Simulation summary

When the (100) surface of SrIrCoB2 in I-4m2 (5.6 Å film) is calculated with HSE12s (remark: doubtful: it includes the strain energy of another functional's geometry), the surface energy is 2.17 J/m^2. When the (100) surface of AuCu5 in Cmmm (11.0 Å film) is calculated with PET-MAD-S 1.6 (machine-learned potential), the surface energy is 1.61 J/m^2. We ran HSE03+SOC on the (010) face of Cs2NaVO4 (cesium sodium vanadium oxide) in #11 (12.3 Å film) (remark: doubtful: it includes the strain energy of another functional's geometry) and found that its surface energy is 0.29 J/m^2. When the (10-10) face of ZrPdSi (zirconium palladium silicide) in #189 (5.7 Å film) is calculated with r²SCAN+SOC (remark: doubtful: it includes the strain energy of another functional's geometry), the surface energy is 2.36 J/m^2. We ran PET-OMat-S (machine-learned potential) on the (100) face of orthorhombic CaSnO3 (11.4 Å film) and found that its surface energy is 1.16 J/m^2. We ran GGA-PBEsol on the (001) face of NiV2S4 (nickel vanadium sulfide) in #12 (15.6 Å film) and found that its surface energy is 1.81 J/m^2. When the (100) face of ZrAsS in #71 (3.6 Å film) is calculated with DFT-LDA (remark: doubtful: it includes the strain energy of another functional's geometry), the surface energy is 1.13 J/m^2. When the (001) surface of NaMoF6 in Fm-3m (4.2 Å film) is calculated with r2SCAN meta-GGA, the surface energy is 0.06 J/m^2. When the (110) face of intermetallic Ba5AgZn4 in #123 (11.3 Å film) is calculated with r2SCAN meta-GGA, the surface energy is 0.46 J/m^2. We ran DFT-LDA on the (010) face of Hf2NiP (hafnium nickel phosphide) in #11 (3.6 Å film) (remark: doubtful: it includes the strain energy of another functional's geometry) and found that its surface energy is 2.71 J/m^2. When the (001) face of intermetallic Ta11Ru in #71 (13.7 Å film) is calculated with SevenNet-0 (machine-learned potential), the surface energy is 2.46 J/m^2. When the (100) face of intermetallic MnCo5Zn2 in #139 (10.0 Å film) is calculated with r2SCAN meta-GGA, the surface energy is 2.01 J/m^2. We ran MACE-MPA-0 (machine-learned potential) on the (101) face of intermetallic Sc5Ag4Zn in #123 (6.6 Å film) and found that its surface energy is 1.33 J/m^2. We ran GGA-PBEsol on the (100) surface of YTaN2O in Pnma (5.7 Å film) and found that its surface energy is 1.53 J/m^2. When the (100) face of Tl3ClBr2 in #71 (11.5 Å film) is calculated with r2SCAN meta-GGA, the surface energy is 0.19 J/m^2. When the (010) face of Rb3LuF6 (rubidium lutetium fluoride) in #12 (13.1 Å film) is calculated with GGA-PBEsol, the surface energy is 0.24 J/m^2. When the (010) face of Zn5SeTe4 in #8 (8.5 Å film) is calculated with BEEF-vdW (remark: doubtful: it includes the strain energy of another functional's geometry), the surface energy is 0.27 J/m^2. When the (110) face of intermetallic Ti4AgAl5 in #123 (6.0 Å film) is calculated with r²SCAN+D3(BJ), the surface energy is 2.03 J/m^2. We ran r²SCAN+rVV10 on the (11-20) face of intermetallic Sc4PtNi2Au in #166 (6.8 Å film) (remark: doubtful: it includes the strain energy of another functional's geometry) and found that its surface energy is 1.52 J/m^2. We ran MACE-MPA-0 (machine-learned potential) on the (11-20) face of BaIrO3 (barium iridium oxide) in #186 (11.4 Å film) and found that its surface energy is 0.68 J/m^2. When the (110) surface of NaAlSe2 in I-42d (7.0 Å film) is calculated with PBEsol+D3 (remark: doubtful: it includes the strain energy of another functional's geometry), the surface energy is 0.66 J/m^2. When the (10-10) surface of AlSiO3 in P-31m (8.2 Å film) is calculated with r2SCAN meta-GGA, the surface energy is 1.55 J/m^2. We ran GGA-PBEsol on the (110) face of intermetallic V2MoMn in #225 (6.2 Å film) and found that its surface energy is 3.28 J/m^2. When the (001) face of intermetallic Nb3WMo2 in #74 (6.8 Å film) is calculated with r²SCAN+SOC (remark: doubtful: it includes the strain energy of another functional's geometry), the surface energy is 2.94 J/m^2.